Simulation summary

MgAl2O4 (magnesium aluminate) (Fd-3m), (311) slab, spinel structure, 14.6 Å slab, relaxed in the 1×1 cell, a cut that shares one atomic plane's atoms between the two sides, with O outermost on both sides, on one of the slab's two faces, for the Al atom 0.73 Å below the outermost atom by r²SCAN (remark: may depend on the slab's thickness) => z − z_bulk (z along the outward surface normal) -0.22 Å, in-plane shift Δr∥ from the bulk lattice site 0.44 Å, q_Bader 2.45 e, nearest Al–O separation 1.712 Å
EtCOOH adsorbed on bare Co(0001), coverage 1.19 per nm², intact by vdW-DF2 (remark: the same calculation in r2SCAN+rVV10 missed its lab check) => adsorption energy, negative when adsorption is favourable -0.53 eV
Cl atom transfer from adsorbed SiCl2F to the Si-terminated Mo3Si(110) surface, leaving SiClF* by r2SCAN+rVV10//rev-vdW-DF2 (remark: the same calculation in rev-vdW-DF2 missed its lab check) => energy barrier for the surface reaction from the adsorbed initial state 0.45 eV
reaction WH2Cp2* + O* → WH2(cyclo[CCHCHCHCH])(Cp)* + OH* on W(110) by optB88-vdW//rev-vdW-DF2 (remark: the same calculation in rev-vdW-DF2 missed its lab check; the barrier may be far too high, as the path may not begin at the reactant's lowest pose) => activation energy Ea (reference: reactants adsorbed separately) 2.01 eV